Zn3Ge (Pm-3m) (on the lattice of Cu3Ge) was studied in PBEsol, where its room-temperature resistivity equals 3 μΩ·cm.
Within r²SCAN, Au3Pd (P6_3/mmc, No. 194) is found to have a room-temperature resistivity of 4 μΩ·cm.